{"compound": "rhombohedral ordered Cd0.75Zn0.25S0.5Se0.5", "space_group": "R3m", "system": "-3% biaxial strain parallel to (11-20)", "method": "DFT (PBEsol)", "volume [Å³ per atom]": 24.3}
{"compound": "cubic tantalum nickel silicide (TaNiSi)", "space_group": "F-43m", "method": "revPBE", "volume [Å³ per atom]": 15.4}
{"compound": "trigonal magnesium zinc oxide (Mg2ZnO3)", "space_group": "P-3m1", "system": "-1% biaxial strain parallel to (0001)", "method": "PET-OMat-S (machine-learned potential)", "volume [Å³ per atom]": 9.7}
{"compound": "monoclinic ordered AgCl0.25I0.75", "space_group": "Cm", "system": "pressure: 0.5 GPa", "method": "DFT (PBE)", "volume [Å³ per atom]": 34.1}